First-principles data

[PBE0] SnSi5 (P3m1), +0.5% biaxial strain in the (0001) plane (remark: doubtful: the step to a band edge, which was taken from another method's bands, may not hold here): calculated energy gap = 1.57 eV
[DFT-PBE] Co3Ti3Ge2Si (P-6, hexagonal), +3% equibiaxial strain in (10-10), other strain components zero: DOS within ~0.2 eV of E_F = 0.785 states/eV per atom, spin polarization near the Fermi level = 8.15 %, largest local magnetic moment (spin contribution) = 0.225 μB, average in-plane stress (tensile positive) = 10.49 GPa
[DFT-HSE06] WO2 (P4_2/mnm, tetragonal), in the unit cell of HfO2: calculated energy gap = 0.00 eV
[MACE-MPA-0 (machine-learned potential)] ordered LiTa0.5Nb0.5O3 (R3, rhombohedral), 40% unlike-species pairs, R3 ordering: heat of formation = -2.66 eV/atom
[r2SCAN+rVV10] TaBiPb2O6 (Pmm2, orthorhombic): electron effective mass m* = 0.54 m0
[PBE0@PBE] ordered Ge0.5Si0.5S2 (I-4, tetragonal), uniaxially strained by -1.5% along [001]: calculated energy gap = 4.17 eV
[PBE+U] K3LiFe2F9 (P4/mmm): heat of formation = -2.86 eV/atom
[DFT-PBE] SnSrO3 (Imma, orthorhombic), uniaxially strained by +2.4% along [100]: lattice parameter a = 5.931 Å, cell length b = 8.122 Å, lattice constant c = 5.804 Å, density = 6.042 g/cm^3, average distance from each atom to its closest neighbor = 2.176 Å, shortest O–neighbor distance in the first coordination shell = 2.083 Å; vs experiment: unstrained SnSrO3 (orthorhombic, Pnma): density 6.56 g/cm³ (powder, X-ray density)
[EAM (force field)] TiWAl2 (Pmmm): lowest q = 0 optical phonon frequency ν_opt (minus sign if imaginary) = -33.31 1/cm
[GLLB-SC] RuSi (P2_13, cubic), in the unit cell of FeSi: calculated energy gap = 0.34 eV
[PBE+D3(BJ)] TeSe5 (C2, monoclinic) (remark: doubtful: it relaxed to a cell whose proportions differ from the given one's by over 8%): cell volume per atom = 25.4 Å³ per atom
[PET-OMat-S (machine-learned potential)] MoNb2ZrN4 (Cm, monoclinic): heat of formation = -0.92 eV/atom
[DFT-PBEsol] antiperovskite ZnCo3C: cell volume per atom = 10.0 Å³ per atom
[SevenNet-0 (machine-learned potential)] In2AlN3 (Cmc21): cell volume per atom = 14.1 Å³ per atom
[DFT-PBEsol] ordered Ge0.5Si0.5O2 (P2_1, monoclinic), pressure: 12 GPa: electron effective mass m* = 0.45 m0
[DFT-PBE] VTaO5 (Pmn2_1, orthorhombic), -0.8% equibiaxial strain in (010): lattice parameter a = 3.726 Å, cell length b = 4.015 Å, lattice constant c = 12.38 Å, density = 5.593 g/cm^3, average distance from each atom to its closest neighbor = 1.780 Å, shortest O–neighbor distance in the first coordination shell = 1.595 Å